Simulation summary

MnIn2SnO6 in #148, neutral tin on the indium site, 30-atom supercell, referenced to the pure elements; HSE06 (remark: not the ground state; doubtful: it includes the strain energy of another functional's geometry); formation energy E_f: 1.46 eV
HfRe2S3Se2Te in #8; vdW-DF2; hole eff. mass (directional harmonic avg.): 1.575 m₀
HfTiMoSi6 in #3, neutral silicon on the titanium site, 36-atom supercell, referenced to the pure elements; r²SCAN+SOC (remark: doubtful: it includes the strain energy of another functional's geometry); formation energy E_f: 4.74 eV
Hf2CrSi2 in P4/mbm, (100) surface, 6.4 Å film; r²SCAN; computed energy band gap: 0.00 eV
MgGaAlO4 in #74; GW (G0W0 from HSE06); computed energy band gap: 6.89 eV
MgPb2Sn2Se5 in Imm2; PBEsol; formation energy per atom: -0.61 eV/atom
ordered HfTa2.5Nb0.5C3 in #160, dopant pair: middle; HSE06 (remark: doubtful: it includes the strain energy of another functional's geometry); pair interaction energy (negative = attractive): 0.076 eV
Sr3Fe2CoO9 in #164, lanthanum at the strontium position (site 1 of 2), site fraction 1/9; PBEsol; ΔE_sub: -2.82 eV
TaMo2 in #139, manganese at the molybdenum position, site fraction 1/18; r²SCAN+rVV10 (remark: doubtful); ΔE_sub: 0.87 eV
MgCdTe2 in Fdd2; HSE06; cell volume per atom: 34.5 Å³ per atom
ordered Mg0.25Cd0.125Zn0.625O in #156, neutral cadmium vacancy, 64-atom supercell, referenced to the pure elements; r²SCAN-L (remark: doubtful: it includes the strain energy of another functional's geometry); formation energy E_f: 3.81 eV
RuRhCoAl3 in P3m1; HSE06; electronic DOS in a window of about ±0.4 eV centered on the Fermi energy: 0.177 states/eV per atom